Simulation summary

Task: estimate the r2SCAN meta-GGA result for anti-ThCr2Si2-type Gd₂BiO₂ (+1% uniaxial deformation along [001]).
Answer: lowest zone-center optical phonon frequency (negative if imaginary) 53.25 cm⁻¹

Q: What does GGA-PBEsol give for Sc2GaCu3O6 (space group C2/m) (remark: doubtful: it relaxed to a cell whose proportions differ from the given one's by over 8%)?
A: The E_f is -2.07 eV/atom.